formula, space group, theory, result
Pt3Cu2, R-3m, r²SCAN, 5d-projected local density of states at the Fermi level per eV per platinum atom 0.94; 3d-projected local density of states at the Fermi level per eV per copper atom 0.35
Mg3Pd4, R-3, r²SCAN, 4d-projected local density of states at the Fermi level per eV per palladium atom 0.23